DFT results

When LiNi2Au9 [P-3m1] is calculated with MACE-MPA-0 (machine-learned potential), the formation energy is -0.06 eV per atom.

We ran optB88-vdW on hexagonal Zr<sub>3</sub>Cu<sub>4</sub>Ge<sub>2</sub> [P-62m, No. 189] and found that its calculated band gap is 0.00 eV.

When hexagonal TiAlGe [P-62m, No. 189] is calculated with PET-OMat-S (machine-learned potential), the shear modulus (Hill average) is 31.02 GPa, the Young's modulus (Hill average) is 85.15 GPa, the elastic constant C11 is 157.2 GPa, the elastic constant C12 is 107.3 GPa, the elastic constant C13 is 78.06 GPa and the elastic constant C33 is 161.8 GPa.

We ran r2SCAN on In2TiF6 [C2/m] (remark: doubtful: it relaxed to a cell whose proportions differ from the given one's by over 8%) and found that its hole mass (harmonic mean over directions) is 0.720 m_e, its shear modulus (Hill average) is 5.87 GPa, its Young's modulus (Hill average) is 15.23 GPa, its Poisson's ratio (Hill average) is 0.296 and its longitudinal speed of sound in a polycrystal is 2.248 km/s.

When orthorhombic Ni<sub>3</sub>S [Cmcm, No. 63] (with the lattice vectors of Pd<sub>3</sub>S) is calculated with r2SCAN, the lowest optical phonon at the zone centre (negative if imaginary) is -54.84 cm⁻¹.

When Ba3SnTi2O9 [P-3m1] is calculated with rigid-ion Morse (force field), the bulk modulus is 160 GPa.

We ran r²SCAN+D3(BJ) on Al4Te4BrClI2 [P1] and found that its lowest optical phonon at the zone centre (negative if imaginary) is 27.26 cm⁻¹.

When orthorhombic ordered Mg<sub>0.5</sub>Cd<sub>0.25</sub>Zn<sub>0.25</sub>Se<sub>0.75</sub>S<sub>0.25</sub> [Amm2, No. 38] is calculated with r2SCAN, the mean electronic relative permittivity is 5.035 and the long-wavelength refractive index (mean over directions) is 2.244.

We ran LDA on InAlSb2 [C222] (on the lattice of InGaSb2) and found that its density of states within about 0.2 eV of the Fermi level is 0.381 states/eV per atom and its mean Fermi velocity is 9.955 10⁵ m/s.

We ran r2SCAN on rhombohedral PbSi<sub>3</sub>Ge<sub>4</sub> [R3m, No. 160] (remark: doubtful; metallic, and in good metals electrons carry most of the heat; the lattice part leaves out scattering by electrons, so may be too high) and found that its lattice thermal conductivity along the c axis at 300 K is 3.425 W/(m K).

We ran PBEsol on Li2CdSnBr6 [R3] (+1.5% biaxial strain in the (10-10) plane, other dimensions held) (remark: without LO-TO splitting) and found that its highest zone-center phonon is 226 cm⁻¹.

We ran HSE06 on hexagonal Ti<sub>5</sub>Zr [P-62m, No. 189] (remark: doubtful: it includes the strain energy of another functional's geometry) and found that its formation energy is 0.03 eV per atom.